DFT results

Calculations on a film of crystalline TiW on a-HfO₂, interfacial oxygen 2 nm⁻² with r²SCAN with HSE06 band edges (remark: a learned potential made the glass; doubtful) yield a hole barrier of 4.114 eV.
Calculations on a film of crystalline Nb₃Ir on a-HfSiO₄, interfacial oxygen 7 nm⁻² with r²SCAN with HSE06 band edges (remark: a learned potential made the glass; doubtful) yield a hole barrier of 4.136 eV.
With r²SCAN with HSE06 band edges, we obtain for crystalline Ag on amorphous ZrO2 with 7 O/nm² between them (remark: a learned potential made the glass; doubtful) a hole barrier of 1.487 eV.
Calculations on a film of crystalline NbTiN₂ on a-HfSiO₄, interfacial oxygen 7 nm⁻² with r²SCAN with HSE06 band edges (remark: a learned potential made the glass; doubtful) yield a hole barrier of 3.262 eV.
Calculations on a film of largely disordered Ti₃Sc on a-Al₂O₃, interfacial oxygen 2 nm⁻² with r²SCAN with HSE06 band edges (remark: a learned potential made the glass; doubtful) yield a hole barrier of 4.992 eV.
Calculations on a film of PdZr on a-SiO₂ with r²SCAN with HSE06 band edges (remark: a learned potential made the glass; doubtful) yield a hole barrier of 5.406 eV.
Calculations on a film of Zr₃Ni on a-Al₂O₃ with r²SCAN with HSE06 band edges (remark: a learned potential made the glass; doubtful) yield a hole barrier of 4.69 eV.
With r²SCAN with hybrid band edges, we obtain for the a-Dy₀.₆Ba₀.₄O₁.₃–4H-SiC interface (remark: a learned potential made the glass; 4f levels left out) a hole barrier of 1.745 eV.